DFT results

a shorted capacitor of polar (Pca21) Hf0.5Zr0.5O2 (001) between W(110) electrodes, 8 cation planes thick, ordered alloy, bcc W strained to fit the film, single domain, polarization counted from cubic fluorite, with Si in place of all the outermost cations at its top interface, at the bottom electrode; PBEsol with a finer k-mesh on r2SCAN+rVV10 geometries (remark: the same calculation in r2SCAN+rVV10 missed its lab check; an interface reacted; includes any change in the interface's bonding); n-type Schottky barrier for P away from the electrode relative to P toward it: -0.51 eV
shorted ferroelectric capacitor whose IrO2(110) electrodes meet the P4mm PbTiO3(001) film with their O planes, 11 cation planes thick, ending in TiO2, rutile IrO2 strained to fit the film, abrupt single-domain model; PBEsol on r2SCAN+rVV10 geometries (remark: the same calculation in r2SCAN+rVV10 missed its lab check; an electrode reconstructed; a band edge is near the Fermi level in r2SCAN+rVV10, so carriers may spill into the film; includes any change in the interface's bonding); n-type Schottky barrier for P away from the electrode relative to P toward it: 0.44 eV
a shorted capacitor of polar (Pca21) Hf0.5Zr0.5O2 (111) between Ru(0001) electrodes, 6 cation planes thick, ordered alloy, hcp Ru strained to fit the film, abrupt single-domain model, polarization counted from cubic fluorite, with Pt in place of the metal of the electrode's first plane at its top interface, at the bottom electrode; TASK on r2SCAN+rVV10 geometries (remark: the same calculation in r2SCAN+rVV10 missed its lab check; includes any change in the interface's bonding); n-type Schottky barrier for P away from the electrode relative to P toward it: -0.25 eV
a shorted capacitor of wurtzite Al0.67Sc0.33N (0001) between Mo(110) electrodes, 8 cation planes thick, ordered alloy with zigzag chains of the rarer cation, bcc Mo strained to fit the film, abrupt single-domain model, with Sc in place of all the outermost cations at its top interface, at the bottom electrode; r2SCAN+rVV10 (remark: this method missed its lab check; carriers spilled into the film in r2SCAN+rVV10, so barriers and fields reflect a pinned band edge, not the interface; includes any change in the interface's bonding); n-type Schottky barrier for P away from the electrode relative to P toward it: -0.60 eV; λ_eff of the electrode/film interface: -0.022 Å